Calculated properties

LaSi₂ (I4₁/amd, tetragonal) (0.2 at.% excess La) was studied in r2SCAN + transition-state theory with r2SCAN vibrations (remark: this method missed its lab check on diffusion in compounds; leaves out a mechanism that could be faster; a lower path may exist), where its activation energy for net-transport (non-tracer) diffusion of La along the c axis at 300 °C equals 4.11 eV, its lg D of La parallel to c at 100 °C, mass-transport diffusivity rather than tracer diffusivity, D in cm² s⁻¹ equals -53.9, its lg D of La parallel to c at 300 °C, mass-transport diffusivity rather than tracer diffusivity, D in cm² s⁻¹ equals -34.5, its lg D of La parallel to c at 400 °C, mass-transport diffusivity rather than tracer diffusivity, D in cm² s⁻¹ equals -29.1, its pre-exponential factor of the net-transport (non-tracer) diffusion coefficient of La along the c axis equals 40 cm²/s and its activation volume for net-transport (non-tracer) diffusion of La along the c axis equals 2.59 atomic volumes.